crystal, system, method, remark, "doping reaction energy (reactant: rutile TiO2, by-product: monoclinic ZrO2) [eV per Ti]"
"slab model of the orthorhombic Pca21 ZrO2 (111) surface (free-standing, 6 cation layers)", "polar axis c, with 1 × (OH⁻ added on the positive face and H⁺ added on the negative face), doped with 1 Ti for Zr per 46 Å² cell, dopants in the middle layers", r²SCAN on r²SCAN+rVV10 geometries, not checked against measurements, 0.423